Simulation summary

We ran r²SCAN on the (10-12) surface of thallium purple bronze TlMo6O17 (terminated by O over O, O (out of TlO) and MoO) and found that its work function is 6.2 eV.
We ran r²SCAN on the (11-21) surface of Mn2Ge (P-62m) (terminated by 2 Ge over 2 Mn) and found that its work function is 4.4 eV.
When the (010) surface of AgCu3F9 (P21/m) (terminated by 3 F over 3 Cu) is calculated with r²SCAN, the work function is 7.0 eV.
When the (100) surface of Y5Ir2In4 (Pbam) (terminated by Y over In) is calculated with r²SCAN, the work function is 3.3 eV.